DFT results

scandium platinum telluride Sc7Pt2Te2 [No. 44] by r²SCAN+rVV10 (remark: the magnetic order is undecided) → net spin moment 0.06 μB/atom
Sc3GeN2 [P63/mmc], interstitial N by r2SCAN meta-GGA → binding energy (BE) of one additional N atom 0.17 eV, excess volume of the cell with one added N atom over the pristine cell 5.1 Å^3, ΔM_tot of the cell on adding one N atom 0.00 μB
gallium aluminum nitride GaAl7N8 [No. 8] by HSE06 hybrid DFT → calculated band gap with SOC 5.24 eV, mass density 3.66 g cm⁻³, energy relative to the most stable decomposition products 3 meV/atom
In7Ga8Al16CrO48 [No. 5] by r2SCAN meta-GGA → mass density 4.73 g cm⁻³, energy relative to the most stable decomposition products 116 meV/atom, E_coh 5.50 eV/atom
YZrRu2 intermetallic [No. 123], (102) surface by GGA-PBEsol → WF 4.00 eV
La2Ag2Zn15 [R-3m] by r2SCAN meta-GGA → bulk modulus B 88 GPa
LaSnBi intermetallic [No. 63], (130) surface by r2SCAN meta-GGA → non-dissociative H2 adsorption energy with the r2SCAN functional -0.22 eV
perovskite BaSnO3 by G₀W₀@r²SCAN → calculated E_g,dir − E_g (G0W0, no excitonic effects) 0.46 eV